Simulation summary

formula, space group, method, real part of the dielectric function at 633 nm, "optical dielectric constant (imaginary part, 633 nm)"
Ba4Pd2Ag5, P2/m, r2SCAN meta-GGA, -0.99, 11
La6PdSe5, C2/m, r2SCAN+rVV10, -0.60, 2.9
Chevrel-phase SrMo6S8, -, r2SCAN meta-GGA, 19, 5.2
cubic Laves phase LaMg2, -, r2SCAN meta-GGA, -14, 18
Cu3GaSe4, I-42m, r2SCAN meta-GGA, 0.49, 0.72
La2Ni3GaGe4, P-4m2, r2SCAN meta-GGA, 1.7, 16
KCd4Sb3, R-3m, r2SCAN+rVV10, 15, 7.4
RbAlSi, P4/nmm, r2SCAN meta-GGA, 14, 7.4
HfTaGa6, P4/mmm, r2SCAN meta-GGA, 19, 23
TiRh3Al2, P4/mmm, r2SCAN meta-GGA, 4.2, 14
Ca2RuO4, I4/mmm, r2SCAN meta-GGA, 4.4, 0.12
Y2CuSe, Cmcm, r2SCAN meta-GGA, -4.4, 7.1
YSc5Zn4, P4/mmm, r2SCAN meta-GGA, -0.54, 15
Ca5MgZn6, Immm, r2SCAN meta-GGA, -5.5, 9.0
ZrMoMn4, F-43m, r2SCAN meta-GGA, 2.7, 26
MgAg6Sn2, P42/mnm, r2SCAN meta-GGA, -15, 19
HfMoSn4, I4/mcm, r2SCAN meta-GGA, 3.1, 26
Sc3Pd2Ag, P4/mmm, r2SCAN meta-GGA, -4.7, 5.9
MnCoAlSi, Pmmm, r2SCAN meta-GGA, 4.4, 15
Sc4IrPd2Sn, R-3m, r2SCAN meta-GGA, -2.0, 11
Ba2Au4GaSn3, P-4m2, r2SCAN meta-GGA, -4.9, 17
Cs2Sn2Sb2Te, C2/m, r2SCAN+rVV10, 5.5, 4.9
SrMnAs2, P4/nmm, r2SCAN meta-GGA, 4.3, 5.2
Mn3ZnC2, P63/mmc, r2SCAN meta-GGA, -2.1, 23